DFT results

1. Cs2CaMnF6 [Fm-3m], Cl-for-F substitution (Cl_F), 1 in 18: r²SCAN net spin moment of the cell 15 μB, largest spin moment on one atom 4.468 μB
2. Sc2TiVO6 [R3], neutral vacant vanadium site (Va_V), 40-atom cell: r²SCAN (remark: not the ground state) net spin moment of the cell 7 μB, largest spin moment on one atom 1.743 μB
3. Cu2CdSiS4 [I-42m], Bi-for-Cd substitution (Bi_Cd), 1 in 5: r2SCAN+D3(BJ)-ATM net spin moment of the cell 1 μB, largest spin moment on one atom 0.314 μB
4. aluminium sulphide [I41md], neutral vacant Al site (Va_Al), 40-atom cell: r²SCAN net spin moment of the cell 1 μB, largest spin moment on one atom 0.333 μB
5. Mg2TeCl2 [R-3m], Bi-for-Te substitution (Bi_Te), 1 in 7: SCAN+rVV10 (remark: doubtful: the moment doesn't fit the electron count, so bands are partly filled on this k-mesh) net spin moment of the cell 0.556 μB, largest spin moment on one atom 0.114 μB
6. BaTa6O16 [Amm2], P-for-O substitution (P_O) (site 10 of 10), 3.12% P: GGA-PBEsol net spin moment of the cell 1 μB, largest spin moment on one atom 0.487 μB
7. yttrium orthotantalate [Pmn21], neutral vacant Y site (Va_Y), 24-atom cell: r2SCAN+D3(BJ)-ATM net spin moment of the cell 3 μB, largest spin moment on one atom 0.876 μB
8. Zn2SiO4 [I-42d], In substituting for Si, 1 in 4: r2SCAN+rVV10 net spin moment of the cell 1 μB, largest spin moment on one atom 0.132 μB
9. FeIn2O4 [I41/amd], neutral vacant Fe site (Va_Fe), 28-atom cell: HISS net spin moment of the cell 14 μB, largest spin moment on one atom 4.095 μB
10. GST-124 [R3m], Mn-for-Sb substitution (Mn_Sb) (site 2 of 2), 1 in 8: rVV10 (remark: doubtful: the moment doesn't fit the electron count, so bands are partly filled on this k-mesh) net spin moment of the cell 4.57 μB, largest spin moment on one atom 4.188 μB
11. KDP-type H6AsNO4, W-for-As substitution (W_As), 1 in 4: r²SCAN net spin moment of the cell 1 μB
12. BaOsF6 [R-3m], La-for-Ba substitution (La_Ba), 1 in 4: r2SCAN+D3(BJ)-ATM net spin moment of the cell 7 μB, largest spin moment on one atom 1.107 μB
13. Ba3In2O5Se [P4/mmm], P-for-Se substitution (P_Se), 1 in 4: r2SCAN+D3(BJ)-ATM net spin moment of the cell 1 μB, largest spin moment on one atom 0.738 μB
14. MnFeSi [P3m1], neutral vacant Si site (Va_Si) (next to 5 Fe and 3 Mn), 36-atom cell: r²SCAN (remark: not the ground state; doubtful: the moment doesn't fit the electron count, so bands are partly filled on this k-mesh) net spin moment of the cell 28.59 μB, largest spin moment on one atom 3.219 μB
15. Sc3Ga3Al2N8 [P-4], neutral Al vacancy (site 1 of 2), 32-atom cell: GGA-PBEsol net spin moment of the cell 1 μB, largest spin moment on one atom 0.169 μB
16. HfS3 [P21/m], Ge substituting for S (site 3 of 3), 1 in 24: GGA-PBEsol (remark: doubtful: the moment doesn't fit the electron count, so bands are partly filled on this k-mesh) net spin moment of the cell 1.813 μB, largest spin moment on one atom 0.775 μB
17. barium titanium oxide [C2221], Lu-for-Ba substitution (Lu_Ba) (site 1 of 2), 1 in 6: mBEEF net spin moment of the cell 0.936 μB, largest spin moment on one atom 0.235 μB
18. B4P2AsSb [R3m], neutral vacant Sb site (Va_Sb), 72-atom cell: mBEEF net spin moment of the cell 0.999 μB, largest spin moment on one atom 0.340 μB
19. AgCdAlTe3 [Cm], Ga substituting for Cd, 1 in 6: optPBE-vdW (remark: doubtful) net spin moment of the cell 0.196 μB, largest spin moment on one atom 0.039 μB
20. ordered AlAs0.875Sb0.125 [Cm], Pb-for-Al substitution (Pb_Al) (site 5 of 8), 1 in 16: BEEF-vdW (remark: doubtful) net spin moment of the cell 0.333 μB, largest spin moment on one atom 0.036 μB
21. orthorhombic magnesium silicon nitride [Pna21], Ge-for-N substitution (Ge_N) (site 2 of 2), 1 in 16: r²SCAN net spin moment of the cell 1 μB, largest spin moment on one atom 0.232 μB
22. rock salt cadmium(II) sulfide, Sc-for-Cd substitution (Sc_Cd), 1 in 16: PBEsol+SOC (remark: doubtful) net spin moment of the cell 0.445 μB, largest spin moment on one atom 0.017 μB
23. rhombohedral tetraaluminium tricarbide [R-3m], Mn-for-Al substitution (Mn_Al) (site 2 of 2), 1 in 16: r²SCAN net spin moment of the cell 4 μB, largest spin moment on one atom 3.806 μB
24. W2Mo2S5Te3 [P3m1], Bi substituting for Te (site 3 of 3), 1 in 9: DFT-LDA (remark: doubtful) net spin moment of the cell 0.006 μB, largest spin moment on one atom 0.001 μB
25. ordered InP0.5As0.25Sb0.25 [Pmm2], Ge-for-P substitution (Ge_P) (site 3 of 3), 1 in 8: HSE (remark: doubtful) net spin moment of the cell 0.000 μB, largest spin moment on one atom 0.000 μB
26. RbFeSe2 [C2/c], As-for-Se substitution (As_Se), 1 in 16: r2SCAN+rVV10 net spin moment of the cell 1 μB, largest spin moment on one atom 3.485 μB
27. Sr2HFCl2 [P-4m2], Se-for-Cl substitution (Se_Cl), 1 in 16: r²SCAN net spin moment of the cell 1 μB
28. ordered Hf0.4Zr0.4Ti0.2S2 [Cm], neutral vacant S site (Va_S) (site 10 of 10), 30-atom cell: rev-vdW-DF2 (remark: doubtful: the moment doesn't fit the electron count, so bands are partly filled on this k-mesh) net spin moment of the cell 1.201 μB, largest spin moment on one atom 0.350 μB
29. RbAlS2 [C2], neutral vacant Rb site (Va_Rb), 32-atom cell: r²SCAN (remark: doubtful) net spin moment of the cell 1 μB
30. Engel's salt (KMgH9C2O10), neutral interstitial H (H_i), 46-atom cell: GGA-PBEsol net spin moment of the cell 1 μB
31. NpOSe [P4/nmm], As-for-Se substitution (As_Se), 1 in 8: MS-PBEl net spin moment of the cell 23.06 μB, largest spin moment on one atom 3.117 μB
32. SrRhO6At [P312], neutral H interstitial, 27-atom cell: WC net spin moment of the cell 0.997 μB, largest spin moment on one atom 0.254 μB